According to PET-MAD-S 1.6 (machine-learned potential), ordered Sc₀.₅In₀.₅N [R-3m] (at 4 GPa) has a direction-averaged lattice contribution to the thermal conductivity at room temperature of 18.92 W/mK, a lattice contribution to the thermal conductivity normal to the c axis at room temperature of 20.67 W/mK, a c-axis phonon thermal conductivity κph at room temperature of 15.42 W/mK and an isotopically pure lattice thermal conductivity κ_pure at room temperature, averaged over x, y and z of 18.94 W/mK.

At the MS-B86bl level, Pd₂TaP₂ [P-3m1] shows a density of states within about 0.2 eV of the Fermi energy of 0.443 states/eV per atom.